Formula  Space group  Functional  Formation energy from the elements [eV/atom]
Ta$_{2}$WTe$_{3}$S$_{3}$  Cm  rev-vdW-DF2  -0.64